Computed values

compound, space group, case, theory, remark, result
NiAs-type aluminium phosphide, #194, "Mn substitutional on Al, substituted fraction x = 1/18", PBEsol, -, electronic density of states near the Fermi level (within about 0.4 eV) 0.207 states/eV per atom; spin polarization near E_F -18.49 %; net μ_spin per cell 2.691 Bohr magnetons; highest spin magnetic moment among all atomic sites 2.579 Bohr magnetons
cubic CaCu₃Ir₄O₁₂, #204, "Fe substitutional on Cu, substituted fraction x = 1/6", r²SCAN+rVV10, "doubtful: the average over energy may be far from the value at the Fermi level itself, and can even change the other way", electronic density of states near the Fermi level (within about 0.4 eV) 0.456 states/eV per atom
monoclinic CaY₂Cu₂Al₇, #12, -, SG4, -, electronic density of states near the Fermi level (within about 0.4 eV) 0.410 states/eV per atom
tetragonal Pd₄Cu₃As, #139, "neutral antisite Pd on the As sublattice, calculated in a cell of 32 atoms", HSE06, -, electronic density of states near the Fermi level (within about 0.4 eV) 0.253 states/eV per atom
rhombohedral LaCuO₃, #167, "Hf substitutional on Cu, substituted fraction x = 1/8", r²SCAN+SOC, -, electronic density of states near the Fermi level (within about 0.4 eV) 0.251 states/eV per atom
triclinic Sc₆P₂Te₃S, #2, "As substitutional on P, substituted fraction x = 1/6", LDA, -, electronic density of states near the Fermi level (within about 0.4 eV) 0.474 states/eV per atom
cubic Mg₃AuN, #221, "O substitutional on N, substituted fraction x = 1/8", LDA, -, electronic density of states near the Fermi level (within about 0.4 eV) 0.304 states/eV per atom
tetragonal Nb₂Pd₉Bi, #123, "Sc substitutional on Nb, substituted fraction x = 1/4", HSE06, -, electronic density of states near the Fermi level (within about 0.4 eV) 0.380 states/eV per atom
tetragonal ZrCuGaGe, #129, "neutral Ge vacancy, calculated in a cell of 32 atoms", LDA, -, electronic density of states near the Fermi level (within about 0.4 eV) 0.546 states/eV per atom
hexagonal LaPdAs, #194, "Ge substitutional on As, substituted fraction x = 1/8", r2SCAN, "doubtful: the average over energy may be far from the value at the Fermi level itself, and can even change the other way", electronic density of states near the Fermi level (within about 0.4 eV) 0.213 states/eV per atom
Ca4Al3Si, Pmm2, "Zn substituting for Si, 1 in 4", r2SCAN, -, electronic density of states near the Fermi level (within about 0.4 eV) 0.536 states/eV per atom
orthorhombic ZrNbMo, #74, -, r²SCAN+SOC, -, electronic density of states near the Fermi level (within about 0.4 eV) 1.056 states/eV per atom
cubic Laves phase TiCo₂, -, "Ta substitutional on Co, substituted fraction x = 1/16", r2SCAN, -, electronic density of states near the Fermi level (within about 0.4 eV) 1.298 states/eV per atom
tetragonal FeCo₄Ni₄, #139, -, WC, -, electronic density of states near the Fermi level (within about 0.4 eV) 1.097 states/eV per atom; spin polarization near E_F -62.38 %; highest spin magnetic moment among all atomic sites 2.716 Bohr magnetons
Hf5CuZn4, P4/mmm, "neutral Hf vacancy (site 1 of 3), 40-atom cell", optB88-vdW, -, electronic density of states near the Fermi level (within about 0.4 eV) 0.818 states/eV per atom
triclinic BiTeSe₄, #2, "Pb substitutional on Bi, substituted fraction x = 1/6", OFR2, -, electronic density of states near the Fermi level (within about 0.4 eV) 0.564 states/eV per atom